DFT results

## V2CAsP (P2/m)
LDA (VWN) results
remark: doubtful: it includes the strain energy of another functional's geometry
ΔH_mix relative to V2CAs2 (R-3m) and V2CP2 (R-3m): 35.26 meV atom⁻¹

## V4C2AsP3 (Pm)
r2SCAN+D3(BJ) results
remark: doubtful: the cell and its end members may not have kept one structure
ΔH_mix relative to V2CAs2 (R-3m) and V2CP2 (R-3m): 17.64 meV atom⁻¹